DFT results

Y4RuNi3 in P4/mmm, neutral Ni vacancy (site 1 of 2), 32-atom cell / HISS / average DOS within approximately ±0.4 eV of the Fermi level 0.451 states/eV per atom
La2Ir3PdAl4 in No. 115 / r2SCAN+SOC / average DOS within approximately ±0.4 eV of the Fermi level 0.598 states/eV per atom
Pt4Pd5In4 in P-1 / r2SCAN+SOC / average DOS within approximately ±0.4 eV of the Fermi level 0.415 states/eV per atom
In2BiTe in No. 166, Va_In (q = 0) center, 28-atom cell / r2SCAN meta-GGA (remark: doubtful) / average DOS within approximately ±0.4 eV of the Fermi level 0.451 states/eV per atom
Ti3GeN2 in P63/mmc, neutral Ge vacancy, 48-atom cell / r2SCAN meta-GGA / average DOS within approximately ±0.4 eV of the Fermi level 0.482 states/eV per atom
Co2Pt5Ni5 in No. 12, Ga_Pt center (next to 8 Ni and 4 Pt), 1 in 15 / HSE06 hybrid DFT (remark: doubtful: the cells may be in different spin or electronic states, so their differences needn't come from the stated change) / average DOS within approximately ±0.4 eV of the Fermi level 0.285 states/eV per atom / near-E_F spin polarization -25.95 % / total spin magnetic moment of the cell 32.76 Bohr magnetons
Ba2Pt4Ga3Sn in No. 115, He_i (q = 0) center, 30-atom cell / r2SCAN meta-GGA / average DOS within approximately ±0.4 eV of the Fermi level 0.442 states/eV per atom
V3Cr4W in No. 229 / mBEEF / average DOS within approximately ±0.4 eV of the Fermi level 0.806 states/eV per atom
AlGa in No. 38, Mg_Al center (next to 8 Al and 2 Ga), 1 in 15 / r2SCAN meta-GGA / average DOS within approximately ±0.4 eV of the Fermi level 0.357 states/eV per atom
Ru5Si3 in No. 55, Ge_Si center (8-fold site), 1 in 12 / HSE06 hybrid DFT / average DOS within approximately ±0.4 eV of the Fermi level 0.439 states/eV per atom
NiCu6Zn in No. 123 / GGA-PBEsol / average DOS within approximately ±0.4 eV of the Fermi level 0.368 states/eV per atom
Ti3InN in No. 12, Si_In center, 1 in 6 / HSE06 hybrid DFT / average DOS within approximately ±0.4 eV of the Fermi level 0.417 states/eV per atom
VRh3 in No. 221, Ti_V center, 1 in 8 / GGA-PBEsol / average DOS within approximately ±0.4 eV of the Fermi level 0.717 states/eV per atom
B11 TiAu in No. 129 / N12 / average DOS within approximately ±0.4 eV of the Fermi level 0.641 states/eV per atom
HfPtGa in P-62c, Sn substituting for Ga, 1 in 12 / GGA-PBEsol / average DOS within approximately ±0.4 eV of the Fermi level 0.332 states/eV per atom
ScTi3As2 in No. 107 / GGA-PBEsol / average DOS within approximately ±0.4 eV of the Fermi level 0.806 states/eV per atom
Ba3ScTa2O9 in No. 164, F_O center (next to 2 Ta), 1 in 18 / DFT-LDA / average DOS within approximately ±0.4 eV of the Fermi level 0.236 states/eV per atom
Pd5AuIn4 in No. 123, Pd_Au (q = 0) center, 40-atom cell / r2SCAN meta-GGA / average DOS within approximately ±0.4 eV of the Fermi level 0.318 states/eV per atom
MgPtTe in F-43m / WC / average DOS within approximately ±0.4 eV of the Fermi level 0.181 states/eV per atom
La5ZrZn6Sn6 in No. 143, far pair / GGA-PBEsol / average DOS within approximately ±0.4 eV of the Fermi level 0.353 states/eV per atom / pair binding energy (negative = bound) -0.578 eV
Z-phase NbCrN, In_Cr center, 1 in 8 / vdW-DF2 / average DOS within approximately ±0.4 eV of the Fermi level 0.472 states/eV per atom
Ca3Ru4Ge4 in No. 217, Ga_Ge center, 1 in 12 / AM05 / average DOS within approximately ±0.4 eV of the Fermi level 0.556 states/eV per atom
Ti5S4 in I4/m, N substituting for S, 1 in 12 / SOGGA / average DOS within approximately ±0.4 eV of the Fermi level 0.746 states/eV per atom
LaZnGa3 in No. 107, La_Zn (q = 0) center, 25-atom cell / GGA-PBEsol / average DOS within approximately ±0.4 eV of the Fermi level 0.365 states/eV per atom
Sc6In2N in No. 225, Va_Sc (q = 0) center, 36-atom cell / GGA-PBEsol / average DOS within approximately ±0.4 eV of the Fermi level 0.850 states/eV per atom
Au6Cu in No. 123, C_i (q = 0) center, 28-atom cell / r2SCAN meta-GGA / average DOS within approximately ±0.4 eV of the Fermi level 0.281 states/eV per atom
Pt5Ni3Cu8 in No. 12, Pd_Pt center (site 1 of 3), 1 in 15 / HSE06 hybrid DFT / average DOS within approximately ±0.4 eV of the Fermi level 0.364 states/eV per atom
Au7ZnIn2Sb2 in No. 69, Ni_Au center (6-fold site), 1 in 14 / GGA-PBEsol (remark: doubtful: it relaxed to a cell whose proportions differ from the given one's by over 8%) / average DOS within approximately ±0.4 eV of the Fermi level 0.361 states/eV per atom
Ge7C5 in No. 8 / r2SCAN+rVV10 (remark: doubtful) / average DOS within approximately ±0.4 eV of the Fermi level 0.109 states/eV per atom
Pt3GaO8 in R-3m, Ge substituting for Ga, 1 in 4 / HSE03 / average DOS within approximately ±0.4 eV of the Fermi level 0.481 states/eV per atom
W3VS7Te in P3m1, Sb substituting for W (site 1 of 3), 1 in 12 / optPBE-vdW / average DOS within approximately ±0.4 eV of the Fermi level 0.266 states/eV per atom / near-E_F spin polarization -14.77 % / total spin magnetic moment of the cell 3.186 Bohr magnetons / largest local magnetic moment (spin contribution) 0.729 Bohr magnetons
TaNbW4Mo2 in P-4m2, neutral B interstitial, 32-atom cell / GGA-PBEsol / average DOS within approximately ±0.4 eV of the Fermi level 0.456 states/eV per atom